Simulation summary

1. Ca1 F1 Ge1 (space group R-3m, No. 166), absolute temperature 300 K: r2SCAN third-order anharmonic force in classically sampled thermal configurations as a percent of the harmonic force 19, Γ_4ph as a percentage of Γ_total for heat-carrying phonons 8, tunnelling contribution as a percentage of thermal conductivity 6
2. NiMnIn2O6 (space group P21/c), at 300 K: r2SCAN+U third-order anharmonic force in classically sampled thermal configurations as a percent of the harmonic force 14, Γ_4ph as a percentage of Γ_total for heat-carrying phonons 13, tunnelling contribution as a percentage of thermal conductivity 16
3. O5 Se2 Ti2 Y2 (space group I4/mmm, No. 139), absolute temperature 300 K: r2SCAN third-order anharmonic force in classically sampled thermal configurations as a percent of the harmonic force 16, Γ_4ph as a percentage of Γ_total for heat-carrying phonons 9, tunnelling contribution as a percentage of thermal conductivity 8
4. La2SiO5 (space group P21/c), at 600 K: r2SCAN third-order anharmonic force in classically sampled thermal configurations as a percent of the harmonic force 20, Γ_4ph as a percentage of Γ_total for heat-carrying phonons 11, tunnelling contribution as a percentage of thermal conductivity 43
5. zircon-type SmVO4, absolute temperature 300 K: r2SCAN third-order anharmonic force in classically sampled thermal configurations as a percent of the harmonic force 14, Γ_4ph as a percentage of Γ_total for heat-carrying phonons 6, tunnelling contribution as a percentage of thermal conductivity 3
6. montroydite (HgO), absolute temperature 300 K: r2SCAN+rVV10 third-order anharmonic force in classically sampled thermal configurations as a percent of the harmonic force 19, Γ_4ph as a percentage of Γ_total for heat-carrying phonons 18, tunnelling contribution as a percentage of thermal conductivity 3
7. BPS4 (space group I222), at 300 K: r2SCAN+rVV10 third-order anharmonic force in classically sampled thermal configurations as a percent of the harmonic force 15, Γ_4ph as a percentage of Γ_total for heat-carrying phonons 19, tunnelling contribution as a percentage of thermal conductivity 1
8. alpha-quartz GeO2 (space group P3121), at 600 K: r2SCAN third-order anharmonic force in classically sampled thermal configurations as a percent of the harmonic force 21, Γ_4ph as a percentage of Γ_total for heat-carrying phonons 36, tunnelling contribution as a percentage of thermal conductivity 15